1. Mg2Al3InTe8 (Pm, no. 6): PET-OMAD-S (machine-learned potential) bulk modulus B_0 28 GPa
2. Rb2H2Te (C2/c, no. 15): PET-OMAD-S (machine-learned potential) bulk modulus B_0 12 GPa
3. LiCuAg2Cl4 (I-42m, no. 121): PET-OMAD-S (machine-learned potential) bulk modulus B_0 35 GPa
4. SrCa3S2Cl4 (Pm, no. 6): HSE06+D3(BJ) bulk modulus B_0 29 GPa
5. Ta3NbAu8 (Immm, no. 71): PET-OMat-S (machine-learned potential) bulk modulus B_0 182 GPa
6. 3R-WS2 (R3m): r2SCAN+D3(BJ) bulk modulus B_0 63 GPa [experimental value: WS2 (P63/mmc): bulk modulus 61 GPa]
7. BeZnTe2 (I-42d, no. 122): PBEsol bulk modulus B_0 55 GPa
8. H8N2IBr (P4mm, no. 99): HSE06+D3 bulk modulus B_0 12 GPa